Task: estimate the PBE+U result for Pb<sub>2</sub>ZrTiO<sub>6</sub> (Amm2, #38).
Answer: V/N 14 Å³ per atom